Crystal & Symmetry & System & expt. & Functional & Remark & Computed E$_{gap}$ [eV] \\
\hline
Si$_3$Sn$_2$ & Imm2 & under an applied pressure of 1.5 GPa & - & r²SCAN & - & 0.0 \\
K3F2Br & Immm & - & - & DD-r²SCANH & - & 8.4 \\
Ta4CP & C2/m & - & - & HSE06 & - & 0.0 \\
GaNbNi & F-43m & - & - & PBE0-1/3 & - & 1.0 \\
AlIn$_3$ & Cmmm & - & - & r²SCAN & - & 0.0 \\
Br$_2$Cl$_4$GeRbSc & C2 & - & - & HSE06 & - & 4.2 \\
rhombohedral Se & R-3 & at 8 GPa & Se (rhombohedral (Se6 rings), R-3) at ambient pressure: band gap = 1.9 eV & rVV10 & - & 0.4 \\
BaFScSi & P4/nmm & +0.75% isotropic strain within the (100) plane & - & HISS & doubtful: the k-points may have missed a band edge, or a crossing of bands & 1.5 \\